Ca1 Ge12 Pt4 [Im-3, no. 204]
functional: DFT (r2SCAN)
mass density: 8.66 g/cm^3
energy above the lowest-energy combination of other phases: 45 meV per atom
cohesive energy (E_coh): 4.52 eV per atom
density of states at the Fermi energy: 0.47 per eV per atom

Ac2 Fe1 O6 Pd1 [C2/m, no. 12]
functional: DFT (r2SCAN)
mass density: 9.08 g/cm^3
energy above the lowest-energy combination of other phases: 24 meV per atom
cohesive energy (E_coh): 5.74 eV per atom

Mg1 Pd1 Y1 [P-62m, no. 189]
functional: DFT (r2SCAN)
mass density: 5.61 g/cm^3
energy above the lowest-energy combination of other phases: -18 meV per atom
cohesive energy (E_coh): 4.00 eV per atom
density of states at the Fermi energy: 0.83 per eV per atom

C3 S1 Zr4 [R-3m, no. 166]
functional: DFT (PBEsol)
mass density: 6.43 g/cm^3
density of states at the Fermi energy: 0.21 per eV per atom

Ga1 S2 Y2 [P4/nmm, no. 129]
functional: r2SCAN+rVV10
mass density: 4.81 g/cm^3
energy above the lowest-energy combination of other phases: 104 meV per atom
cohesive energy (E_coh): 5.40 eV per atom
density of states at the Fermi energy: 0.52 per eV per atom

Sn3I8Cl12 [C2]
functional: r2SCAN+rVV10
mass density: 3.53 g/cm^3
cohesive energy (E_coh): 2.38 eV per atom

rock-salt ZrN [Fm-3m, no. 225]
functional: DFT (r2SCAN)
mass density: 7.25 g/cm^3
cohesive energy (E_coh): 7.17 eV per atom
density of states at the Fermi energy: 0.33 per eV per atom
observed: density = 7.4 g/cm³, cohesive energy = 335 kcal/mol

Ag3 Rb3 Sb6 Sn14 [Pm-3, no. 200]
functional: r2SCAN+rVV10
mass density: 5.53 g/cm^3
energy above the lowest-energy combination of other phases: 68 meV per atom
cohesive energy (E_coh): 3.07 eV per atom

Ca1 H6 Mg1 Os1 [F-43m, no. 216]
functional: DFT (r2SCAN)
mass density: 5.18 g/cm^3
energy above the lowest-energy combination of other phases: 21 meV per atom
cohesive energy (E_coh): 3.41 eV per atom

Hg3TiTcO3F7 [Pc]
functional: DFT (r2SCAN)
mass density: 6.02 g/cm^3
energy above the lowest-energy combination of other phases: 33 meV per atom
cohesive energy (E_coh): 3.94 eV per atom

Ru3B4 [P63/mmc]
functional: DFT (r2SCAN)
mass density: 8.61 g/cm^3
energy above the lowest-energy combination of other phases: -2 meV per atom
cohesive energy (E_coh): 6.60 eV per atom
density of states at the Fermi energy: 0.23 per eV per atom

Mg1 O6 Ti2 Zn1 [R3, no. 146]
functional: DFT (r2SCAN)
mass density: 4.57 g/cm^3
energy above the lowest-energy combination of other phases: 29 meV per atom
cohesive energy (E_coh): 5.88 eV per atom

Ba1 Cd1 Si1 [P63/mmc, no. 194]
functional: DFT (r2SCAN)
mass density: 5.15 g/cm^3
energy above the lowest-energy combination of other phases: -6 meV per atom
cohesive energy (E_coh): 3.03 eV per atom
density of states at the Fermi energy: 0.12 per eV per atom

Zr3Ru3GeAs2 [P-62m]
functional: DFT (r2SCAN)
mass density: 8.98 g/cm^3
cohesive energy (E_coh): 6.01 eV per atom
density of states at the Fermi energy: 0.479 per eV per atom

Al2 Ir3 Th1 [P6/mmm, no. 191]
functional: DFT (PBE)
mass density: 13.62 g/cm^3
energy above the lowest-energy combination of other phases: 61 meV per atom
cohesive energy (E_coh): 6.75 eV per atom
density of states at the Fermi energy: 0.39 per eV per atom

Hg2 O8 Te2 W1 [P-1, no. 2]
functional: DFT (r2SCAN)
mass density: 6.63 g/cm^3
energy above the lowest-energy combination of other phases: 41 meV per atom
cohesive energy (E_coh): 4.03 eV per atom

rhombohedral SbI3 [R-3]
functional: rev-vdW-DF2
mass density: 5.07 g/cm^3
energy above the lowest-energy combination of other phases: -125 meV per atom
observed: density = 4.92 g/cm³ (rhombohedral, 298 K)

KAlSi [P63/mmc]
functional: r2SCAN+rVV10
mass density: 1.87 g/cm^3
energy above the lowest-energy combination of other phases: 57 meV per atom
cohesive energy (E_coh): 3.26 eV per atom

Ca1 Li2 O4 Si1 [I-42m, no. 121]
functional: r2SCAN+rVV10
mass density: 3.00 g/cm^3
energy above the lowest-energy combination of other phases: -27 meV per atom
cohesive energy (E_coh): 5.66 eV per atom

O4 Sc1 Ti2 [I4/mmm, no. 139]
functional: DFT (r2SCAN)
mass density: 4.61 g/cm^3
cohesive energy (E_coh): 6.67 eV per atom
density of states at the Fermi energy: 0.309 per eV per atom

Sb1 Ta3 [Pm-3n, no. 223]
functional: r2SCAN+rVV10
mass density: 15.22 g/cm^3
energy above the lowest-energy combination of other phases: -19 meV per atom
cohesive energy (E_coh): 7.14 eV per atom
density of states at the Fermi energy: 0.29 per eV per atom

B2 MgRh
functional: DFT (r2SCAN)
mass density: 7.16 g/cm^3
energy above the lowest-energy combination of other phases: -60 meV per atom
cohesive energy (E_coh): 4.04 eV per atom
density of states at the Fermi energy: 0.45 per eV per atom

Ge1 Na2 Ni2 Si1 [P4mm, no. 99]
functional: DFT (PBEsol)
mass density: 4.11 g/cm^3
density of states at the Fermi energy: 0.35 per eV per atom

Fe1 K1 S2 [C2/c, no. 15]
functional: DFT (r2SCAN)
mass density: 2.64 g/cm^3
energy above the lowest-energy combination of other phases: -62 meV per atom
cohesive energy (E_coh): 3.90 eV per atom
observed: density = 2.663 g/cm³ (pore-free reference density)